Simulation summary

an O vacancy with added 2 H near the interface of SiO2 on the polar faces of 4H-SiC, 5.0 Å into the amorphous SiO2 from interface 1, the Si face, (0001), of 4H-SiC against SiO2 by HISS (remark: one site in one model; the passivant doesn't stay bonded at the defect; the same calculation in HSE06 missed its lab check) -> Fermi level above the 4H-SiC VBM at which charge states +2 and 0 have equal formation energy 0.08 eV